Simulation summary

crystal; space group; theory; result
VNbO₄; P2/c; r2SCAN+U; "logarithmic derivative of the magnetic moment with respect to volume 0.33; hydrostatic bulk modulus 210 GPa"
CuCaCsF₆; Imma; DFT (r2SCAN); "hole effective mass along the c axis 7.7 m0; mh* along b 12 m0"
Ni2RhPd; Pmmm; DFT (r2SCAN); "maximum ρλ over the transport axes 9.20 ×10⁻¹⁶ Ω m²; spin polarization of the current 23 %"
Ag₂Cu₂Pd₅; P1̄; DFT (r2SCAN); "real permittivity ε′ at 633 nm -8.7; dielectric loss factor ε″ at 633 nm wavelength 18"
Rb6BiSb; P-6m2; r2SCAN + spin-orbit coupling; "valence-band spin splitting Δv 38 meV; k-linear spin-splitting coefficient of the valence band 0.20 eV Å; SOC-induced conduction-band spin splitting 0.00 meV"
Nb₂SrKO₆F; Immm; GW (G0W0@r2SCAN); computed band gap 3.92 eV
RuY₂Ge₂; C2/m; DFT (r2SCAN); "PDOS(EF) of yttrium 4d orbitals per eV per atom of Y 0.65; PDOS(EF) of ruthenium 4d orbitals per eV per atom of Ru 0.60; PDOS(EF) of germanium 4s orbitals per eV per atom of Ge 0.016; PDOS(EF) of germanium 4p orbitals per eV per atom of Ge 0.20"
alpha-VO₅S; -; hybrid DFT (HSE06); "max. abs. magnetic moment per V atom (within atomic spheres) 0.73 μ_B; max. abs. magnetic moment per O atom (within atomic spheres) 0.12 μ_B"